Compound & Symmetry & Functional & Remark & Activation energy for F diffusion in the perfect crystal from MD with a DFT-corrected potential [eV] & Base-10 logarithm of the fluorine tracer diffusion coefficient (or its upper limit) in the pristine crystal at 800 K from molecular dynamics using a DFT-corrected interatomic potential [cm²/s] & log₁₀ of the 800 K F ionic conductivity σ (defect-free lattice, may be an upper limit) [log₁₀ of S/cm] \\
\hline
BaCuF$_6$Li & P312 & PET-OMat corrected by r2SCAN+U, by classical dynamics & from simulated cells that differ widely & 1.34 & -7.41 & -2.28 \\